## hexagonal intermetallic Zr₂Ir₃Pt₃ (P6₃/mmc), (0001) surface plane
DFT-r2SCAN results
γ_surf: 2.34 J/m^2

## monoclinic scandium gallium aluminum oxide (ScGaAl₂O₆) (Cm), (0 1 0) surface plane
DFT-r2SCAN results
γ_surf: 1.88 J/m^2

## monoclinic K₂Na₂VMo₃O₁₂ (Cc), (0 1 0) surface plane
DFT-r2SCAN results
γ_surf: 0.47 J/m^2

## hexagonal yttrium iron silicide (YFe₃Si₂) (P6₃/mmc), (0001) surface plane
DFT-r2SCAN results
γ_surf: 1.80 J/m^2

## orthorhombic manganese thorium nitride (MnTh₂N₃) (Immm), (0 0 1) surface plane
DFT-PBEsol results
γ_surf: 1.50 J/m^2

## Ca2Fe3IrSi4 (P1), (001) surface
DFT-r2SCAN results
γ_surf: 1.42 J/m^2

## hexagonal vanadium nitride (VN) (P6₃/mmc), (10-10) surface plane
DFT-r2SCAN results
γ_surf: 2.81 J/m^2

## cubic iron silicide (Fe₇Si) (Pm-3), (1 1 0) surface plane
DFT-r2SCAN results
γ_surf: 2.22 J/m^2

## L12 Fe3Ga (Pm-3m), (100) surface
DFT-r2SCAN results
γ_surf: 2.22 J/m^2

## cubic intermetallic LiMn₂Zn (F-43m), (1 1 0) surface plane
DFT-r2SCAN results
γ_surf: 1.19 J/m^2

## monoclinic LiBe₄In₄Al₅Si₆N₂₀ (Pc), (1 2 0) surface plane
DFT-r2SCAN results
remark: may be polar
γ_surf: 1.98 J/m^2

## tetragonal yttrium manganese cobalt silicide (YMnCoSi₂) (P4/nmm), (1 0 3) surface plane
DFT-r2SCAN results
γ_surf: 1.54 J/m^2

## ReB2-type MnB₂ (P6₃/mmc), (20-21) surface plane
DFT-r2SCAN results
γ_surf: 2.70 J/m^2

## MnCo2Al4 (R-3m), (01-12) surface
DFT-r2SCAN results
γ_surf: 2.03 J/m^2

## orthorhombic intermetallic Li₂Pt₅Al (Pbam), (0 4 1) surface plane
DFT-r2SCAN results
γ_surf: 1.55 J/m^2

## cubic intermetallic Ni₉Rh₄In₃ (P-43m), (1 1 0) surface plane
DFT-r2SCAN results
γ_surf: 1.64 J/m^2

## GeTc2O6 (P-31m), (0001) surface
DFT-r2SCAN results
γ_surf: 1.27 J/m^2

## LiBa3RuNb4O15 (Pmc21), (001) surface
DFT-r2SCAN results
γ_surf: 0.89 J/m^2

## orthorhombic Be₁₅SiB₂C₆ (Imm2), (0 1 1) surface plane
DFT-r2SCAN results
γ_surf: 1.48 J/m^2

## tetragonal CdIn₂GeAs₄ (I-4), (2 1 1) surface plane
r²SCAN+rVV10 results
γ_surf: 0.73 J/m^2

## Rb3SbTe4 (Pnma), (011) surface
r²SCAN+rVV10 results
γ_surf: 0.24 J/m^2

## tetragonal cobalt palladium phosphide (Co₂Pd₄P) (P4/mmm), (1 1 2) surface plane
DFT-r2SCAN results
γ_surf: 1.42 J/m^2

## spinel MgSc₂Se₄, (1 1 1) surface plane
DFT-r2SCAN results
γ_surf: 0.72 J/m^2

## TcAs4 (P-1), (11-1) surface
DFT-r2SCAN results
γ_surf: 0.77 J/m^2